Simulation summary

Crystal, Symmetry, Method, Result
HfTi2Pd4As4, No. 6, r²SCAN, 4s orbital population per As atom (occupied states) 1.6; normalized first moment of the occupied As 4s projected density of states about EF -12.08 eV; 4p orbital population per As atom (occupied states) 3.8; normalized first moment of the occupied As 4p projected density of states about EF -4.19 eV
CrFe3, Fm-3m, r²SCAN, 3d orbital population per Cr atom (occupied states) 5.1; normalized first moment of the occupied Cr 3d projected density of states about EF -2.90 eV; 3d orbital population per Fe atom (occupied states) 6.7; normalized first moment of the occupied Fe 3d projected density of states about EF -2.99 eV
Zr4GaC2, No. 63, r²SCAN, 2p orbital population per C atom (occupied states) 3.3; normalized first moment of the occupied C 2p projected density of states about EF -2.87 eV
La6NiIr2, No. 14, r²SCAN, 5d orbital population per Ir atom (occupied states) 8.0; normalized first moment of the occupied Ir 5d projected density of states about EF -2.67 eV
Sc8CO4N3, No. 166, r²SCAN, 3d orbital population per Sc atom (occupied states) 1.6; normalized first moment of the occupied Sc 3d projected density of states about EF -4.16 eV; 2p orbital population per C atom (occupied states) 3.5; normalized first moment of the occupied C 2p projected density of states about EF -2.91 eV; 2p orbital population per O atom (occupied states) 5.0; normalized first moment of the occupied O 2p projected density of states about EF -6.59 eV
Rh4Zn3In, No. 166, r²SCAN, 4d orbital population per Rh atom (occupied states) 8.6; normalized first moment of the occupied Rh 4d projected density of states about EF -1.98 eV; 3d orbital population per Zn atom (occupied states) 10; normalized first moment of the occupied Zn 3d projected density of states about EF -6.76 eV; 5s orbital population per In atom (occupied states) 1.2; normalized first moment of the occupied In 5s projected density of states about EF -6.47 eV
RaSr2P2, No. 164, r2SCAN+rVV10, 3p orbital population per P atom (occupied states) 5.0; band center ε_3p − E_VBM of occupied P states -0.61 eV
Fr2NbAt6, No. 139, r2SCAN+rVV10, 4d orbital population per Nb atom (occupied states) 3.9; band center ε_4d − E_VBM of occupied Nb states -2.72 eV; 6p orbital population per At atom (occupied states) 5.3; band center ε_6p − E_VBM of occupied At states -2.20 eV
zirconium thallium carbide MAX phase, -, r²SCAN, 4d orbital population per Zr atom (occupied states) 2.9; 6s orbital population per Tl atom (occupied states) 1.4; normalized first moment of the occupied Tl 6s projected density of states about EF -6.38 eV; 6p orbital population per Tl atom (occupied states) 2.2; normalized first moment of the occupied Tl 6p projected density of states about EF -2.11 eV; 2p orbital population per C atom (occupied states) 3.3
ordered SrIn0.5Ga0.5, No. 11, r²SCAN, 5s orbital population per In atom (occupied states) 1.4; normalized first moment of the occupied In 5s projected density of states about EF -5.26 eV; 5p orbital population per In atom (occupied states) 2.8; normalized first moment of the occupied In 5p projected density of states about EF -1.44 eV; 4s orbital population per Ga atom (occupied states) 1.5; normalized first moment of the occupied Ga 4s projected density of states about EF -5.76 eV
TaWTe4, No. 31, r2SCAN+rVV10, 5p orbital population per Te atom (occupied states) 4.1; normalized first moment of the occupied Te 5p projected density of states about EF -3.09 eV
YMgO, No. 64, r²SCAN, 4d orbital population per Y atom (occupied states) 1.6; normalized first moment of the occupied Y 4d projected density of states about EF -4.11 eV; 2p orbital population per O atom (occupied states) 4.9; normalized first moment of the occupied O 2p projected density of states about EF -5.56 eV
Cr3RuN, No. 221, r²SCAN, 3d orbital population per Cr atom (occupied states) 4.8; normalized first moment of the occupied Cr 3d projected density of states about EF -2.44 eV; 4d orbital population per Ru atom (occupied states) 7.4; normalized first moment of the occupied Ru 4d projected density of states about EF -2.20 eV; 2p orbital population per N atom (occupied states) 4.2; normalized first moment of the occupied N 2p projected density of states about EF -6.36 eV
Ni2TaGa, Fm-3m, r²SCAN, 4p orbital population per Ga atom (occupied states) 2.7; normalized first moment of the occupied Ga 4p projected density of states about EF -4.04 eV
ZnNiPtO4, No. 74, r2SCAN+U, 3d orbital population per Zn atom (occupied states) 9.9; band center ε_3d − E_VBM of occupied Zn states -5.74 eV; 3d orbital population per Ni atom (occupied states) 8.2; band center ε_3d − E_VBM of occupied Ni states -3.02 eV; 5d orbital population per Pt atom (occupied states) 7.6; band center ε_5d − E_VBM of occupied Pt states -4.31 eV
MnFe3, Fm-3m, r²SCAN, 3d orbital population per Mn atom (occupied states) 5.8; normalized first moment of the occupied Mn 3d projected density of states about EF -2.12 eV; 3d orbital population per Fe atom (occupied states) 6.7; normalized first moment of the occupied Fe 3d projected density of states about EF -2.44 eV
Sr8As5H, No. 82, r2SCAN+rVV10, 4s orbital population per As atom (occupied states) 1.8; band center ε_4s − E_VBM of occupied As states -9.16 eV; 4p orbital population per As atom (occupied states) 5.0; band center ε_4p − E_VBM of occupied As states -1.10 eV; 1s orbital population per H atom (occupied states) 1.6; band center ε_1s − E_VBM of occupied H states -3.01 eV
B1 tantalum monocarbide, -, r²SCAN, 5d orbital population per Ta atom (occupied states) 3.7; 2p orbital population per C atom (occupied states) 3.4; normalized first moment of the occupied C 2p projected density of states about EF -5.06 eV
Mn7PtN2, P4/mmm, r²SCAN, 3d orbital population per Mn atom (occupied states) 5.5; normalized first moment of the occupied Mn 3d projected density of states about EF -3.44 eV; 5d orbital population per Pt atom (occupied states) 9.1; normalized first moment of the occupied Pt 5d projected density of states about EF -3.61 eV; 2p orbital population per N atom (occupied states) 4.4; normalized first moment of the occupied N 2p projected density of states about EF -6.35 eV
Nb2FeRuSb2, No. 6, r²SCAN, 5s orbital population per Sb atom (occupied states) 1.4; band center ε_5s − E_VBM of occupied Sb states -10.26 eV; 5p orbital population per Sb atom (occupied states) 3.5; band center ε_5p − E_VBM of occupied Sb states -3.78 eV
MgAg5Zn2Ga, No. 36, r²SCAN, 4d orbital population per Ag atom (occupied states) 9.8; normalized first moment of the occupied Ag 4d projected density of states about EF -5.17 eV; 3d orbital population per Zn atom (occupied states) 10; normalized first moment of the occupied Zn 3d projected density of states about EF -7.61 eV; 4s orbital population per Ga atom (occupied states) 1.5; normalized first moment of the occupied Ga 4s projected density of states about EF -6.31 eV
SrCuThSe4, No. 11, r2SCAN+rVV10, 3d orbital population per Cu atom (occupied states) 9.7; normalized first moment of the occupied Cu 3d projected density of states about EF -2.83 eV; 6d orbital population per Th atom (occupied states) 2.4; 5f orbital population per Th atom (occupied states) 0.6; normalized first moment of the occupied Th 5f projected density of states about EF -2.26 eV; 4p orbital population per Se atom (occupied states) 4.7
K2LiMnBr5, Cmc21, r2SCAN+U+rVV10, 3p orbital population per K atom (occupied states) 6.0; band center ε_3p − E_VBM of occupied K states -11.78 eV; 3d orbital population per Mn atom (occupied states) 5.2; band center ε_3d − E_VBM of occupied Mn states -3.03 eV; 4p orbital population per Br atom (occupied states) 5.7; band center ε_4p − E_VBM of occupied Br states -1.24 eV
Pd7Te4, P21212, r²SCAN, 4d orbital population per Pd atom (occupied states) 9.3; normalized first moment of the occupied Pd 4d projected density of states about EF -2.72 eV; 5s orbital population per Te atom (occupied states) 1.8; normalized first moment of the occupied Te 5s projected density of states about EF -12.14 eV; 5p orbital population per Te atom (occupied states) 4.0; normalized first moment of the occupied Te 5p projected density of states about EF -4.10 eV
Ni2TeO6, No. 136, r2SCAN+U, 2p orbital population per O atom (occupied states) 5.0; normalized first moment of the occupied O 2p projected density of states about EF -3.30 eV
Ca2Pt4Al3Sn, No. 115, r²SCAN, 5d orbital population per Pt atom (occupied states) 9.2; normalized first moment of the occupied Pt 5d projected density of states about EF -3.80 eV; 3p orbital population per Al atom (occupied states) 2.3; normalized first moment of the occupied Al 3p projected density of states about EF -3.51 eV; 5s orbital population per Sn atom (occupied states) 1.4; normalized first moment of the occupied Sn 5s projected density of states about EF -8.09 eV
jeremejevite Al6(BO3)5F3, -, r²SCAN, 2p orbital population per F atom (occupied states) 5.7; band center ε_2p − E_VBM of occupied F states -3.53 eV
Sn(PO4)F, No. 62, r²SCAN, 2p orbital population per O atom (occupied states) 5.0; band center ε_2p − E_VBM of occupied O states -2.55 eV; 2p orbital population per F atom (occupied states) 5.6; band center ε_2p − E_VBM of occupied F states -4.00 eV
Ta6FeAs2, P-62m, r²SCAN, 5d orbital population per Ta atom (occupied states) 4.1; normalized first moment of the occupied Ta 5d projected density of states about EF -2.91 eV; 3d orbital population per Fe atom (occupied states) 6.9; normalized first moment of the occupied Fe 3d projected density of states about EF -2.51 eV; 4s orbital population per As atom (occupied states) 1.4; normalized first moment of the occupied As 4s projected density of states about EF -13.20 eV
β-arsenic(III) telluride, -, r2SCAN+rVV10, 5p orbital population per Te atom (occupied states) 4.1; band center ε_5p − E_VBM of occupied Te states -2.79 eV
CaCuP4O12, No. 15, r2SCAN+U, 3d orbital population per Cu atom (occupied states) 9.1; band center ε_3d − E_VBM of occupied Cu states -3.04 eV; 3p orbital population per P atom (occupied states) 1.1; band center ε_3p − E_VBM of occupied P states -5.84 eV; 2p orbital population per O atom (occupied states) 5.0; band center ε_2p − E_VBM of occupied O states -3.04 eV
Y4Ga2Sn5, No. 10, r²SCAN, 4d orbital population per Y atom (occupied states) 2.1; normalized first moment of the occupied Y 4d projected density of states about EF -2.23 eV; 4s orbital population per Ga atom (occupied states) 1.0; normalized first moment of the occupied Ga 4s projected density of states about EF -7.28 eV; 4p orbital population per Ga atom (occupied states) 2.4; normalized first moment of the occupied Ga 4p projected density of states about EF -3.20 eV